Simulation summary

Calculations on tetragonal LaCo$_{4}$B$_{4}$ (P4$_{2}$/n) with r2SCAN meta-GGA yield a largest atomic moment of 0.81 μB, a magnetisation of 0.36 T, a size of the spin polarisation at Fermi level of 91 % and a lead of parallel spins over the best other order of 18 meV per magnetic atom.
Calculations on WB2Se2S2 (P3m1) (carriers: holes) with PBEsol, with the gap widened to HSE06's yield an electronic permittivity with the gap widened to HSE06's of 8.6 and a static permittivity with the gap widened to HSE06's of 9.1.
With r2SCAN meta-GGA, we obtain for monoclinic NaB$_{2}$PO$_{6}$ (P2$_{1}$) an energy of formation of -2.45 eV/atom.
With r2SCAN meta-GGA, we obtain for trigonal Li$_{3}$LaBi$_{2}$ (P-3m1) a density of 6.50 g/cm³, an energy above competing phases of -28 meV/atom and a cohesive energy of 3.09 eV/atom.
Calculations on cubic RbICl$_{2}$ (Pa-3) with r²SCAN+rVV10 yield a volume of 34.1 Å³/atom.
Calculations on orthorhombic Nd$_{2}$Ti$_{2}$O$_{5}$Se$_{2}$ (Cmmm) with r2SCAN meta-GGA yield a volume of 18.4 Å³/atom.
With r²SCAN+rVV10, we obtain for orthorhombic Mg$_{2}$Zn$_{2}$TeSe$_{3}$ (Amm2) a density of 4.38 g/cm³, an energy above competing phases of 67 meV/atom and a cohesive energy of 3.21 eV/atom.
With r²SCAN+D4, we obtain for monoclinic Bi$_{4}$Cl$_{3}$F (Cm) an energy of formation of -0.94 eV/atom.
With r2SCAN meta-GGA, we obtain for cubic Li$_{2}$PtCd (F-43m) a volume of 15.8 Å³/atom.
Calculations on hexagonal CaRh$_{6}$SiP$_{3}$ (P-6m2) with DFT (PBEsol) yield a logarithmic mean energy of the phonons that couple of 18.9 meV, a London penetration depth without defects of 77 nm, a coherence length without defects of 3050 nm and a product of λ and the phonons' mean square energy of 206 meV².
Calculations on monoclinic SnClF (P2$_{1}$/m) with r²SCAN+rVV10 yield a density of 4.24 g/cm³ and a cohesive energy of 3.72 eV/atom.
Calculations on rhombohedral KInBr$_{2}$ (R-3m) with r²SCAN+rVV10 yield a calculated Kane energy of the transition across the least direct gap of 1.72 eV.
Calculations on orthorhombic K$_{2}$SiAs$_{2}$ (Ibam) with r²SCAN+rVV10 yield a field gradient Vzz at As of -16.47 10²¹ V/m², an asymmetry η of the gradient at As of 0.91, a quadrupole resonance frequency of ⁷⁵As of 70.01 MHz and a quadrupole coupling of ⁷⁵As of 123.86 MHz.
Calculations on BiScSe2 (R-3m) with r²SCAN+rVV10 yield a density of 6.29 g/cm³, an energy above competing phases of 96 meV/atom, a cohesive energy of 4.27 eV/atom and a states at Fermi level of 0.15 per eV per atom.
With r2SCAN meta-GGA, we obtain for PaSb (R-3m) a density of 9.72 g/cm³, an energy above competing phases of 8 meV/atom, a cohesive energy of 5.07 eV/atom and a states at Fermi level of 0.23 per eV per atom.
With r2SCAN meta-GGA, we obtain for hexagonal Cs$_{3}$AuO (P6$_{3}$/mmc) an electronic permittivity by r2SCAN of 4.47.
Calculations on LiZnIn (Pnma) with r2SCAN meta-GGA yield a width of the hyperbolic range of photon energy of 0.00 eV, a chroma C* of 6, a lightness L* of 85, a redness a* of 0.00, a yellowness b* of -6 and a least plasma energy over polarisations of 4.58 eV.
Calculations on triclinic TlGa$_{2}$AsSe$_{6}$ (P1) with r²SCAN+rVV10 yield a static permittivity of 16.9.
With r2SCAN meta-GGA, we obtain for NaLi2VO4 (I-42m) a density of 2.80 g/cm³, an energy above competing phases of 12 meV/atom and a cohesive energy of 5.01 eV/atom.
With HSE06 hybrid DFT, we obtain for rhombohedral GeCl$_{3}$ (R-3) a calculated band gap of 4.75 eV.
With r2SCAN meta-GGA, we obtain for hexagonal NaIn$_{4}$Pb$_{3}$ (P-6m2) a calculated band gap of 0.00 eV.
With r2SCAN meta-GGA, we obtain for orthorhombic ThRuC$_{2}$ (Amm2) a density of 10.25 g/cm³, an energy above competing phases of 59 meV/atom, a cohesive energy of 7.16 eV/atom and a states at Fermi level of 0.20 per eV per atom.
With PBEsol, from the optical spectrum, we obtain for SrBiI (I4/mmm) (wavelength: 633, thickness: 10) a plasma energy of the free electrons of 4.28 eV.
Calculations on triclinic Cd$_{2}$B$_{2}$O$_{5}$ (P-1) with r2SCAN meta-GGA yield an electronic permittivity by r2SCAN of 3.23.
With r²SCAN+rVV10, from the optical spectrum, we obtain for rhombohedral MgZr$_{2}$CF$_{4}$ (R-3m) a plasma energy of the free electrons of 3.72 eV.
Calculations on tetragonal RePt (P4/mmm) with r2SCAN meta-GGA yield a net moment of 0.00 μB/atom.
With r2SCAN meta-GGA, we obtain for trigonal RbBe$_{2}$F$_{5}$ (P321) an electronic permittivity of 1.85.
Calculations on rhombohedral CaLa$_{3}$ON$_{3}$ (R3m) with an optimally tuned hybrid with spin-orbit coupling yield a calculated band gap of 1.93 eV.
Calculations on monoclinic K$_{2}$In$_{2}$Al$_{3}$F$_{13}$ (C2/m) with HSE06 hybrid DFT yield a calculated least direct gap of 2.32 eV.
Calculations on monoclinic Na$_{2}$Zn$_{3}$SnAs$_{4}$ (Cm) with r2SCAN meta-GGA yield a plasmonic quality −ε1/ε2 at 633 nm of 0.00, a reflectance at 633 nm of 35 %, a transmittance of daylight through a film 10 nm thick of 45 % and a contrast of the reflectance between polarisations at 633 nm of 4 points.
With r²SCAN+rVV10, averaged at 300 K, we obtain for tetragonal MgHgSe$_{2}$ (I-42d) a mean hole mass of 1.00 mₑ.
With r2SCAN meta-GGA, we obtain for hexagonal Ca$_{6}$La$_{6}$O$_{3}$(BO$_{3}$)$_{7}$F$_{3}$ (P-6) a net moment of 0.00 μB/atom.